DFT results

1. CdEuPb (112̄0) (space group P6₃mc), 10.0 Å thick: HSEsol (remark: doubtful: it includes the strain energy of another functional's geometry) surface energy γ 0.84 J m-2
2. Sr2IrO3 (space group Immm), (100) surface, 3.6 Å film: HSE06 (remark: doubtful: it includes the strain energy of another functional's geometry) surface energy γ 0.93 J m-2